Computed values

With r2SCAN + SOC, we obtain for Cu2HgGeTe3S in Cm (remark: The undoped crystal's own electrons and holes change the coefficient by 10 μV/K or more up to 10²⁰ per cm³ at 300 K, up to 10²⁰ at 600 K and up to 10²⁰ at 900 K, and the second set's often at heavier doping and lower temperature too. Those values, of which some even have their sign reversed, hang on the overlap, and on giving electrons and holes the same relaxation time. r2SCAN can close a real gap. HSE06 gives these bands a gap of 0.27 eV) an undoped thermopower S at 300 K with relaxation time inversely proportional to the DOS of -62 μV/K, an undoped thermopower S at 600 K with relaxation time inversely proportional to the DOS of -65 μV/K and an undoped thermopower S at 900 K with relaxation time inversely proportional to the DOS of -59 μV/K.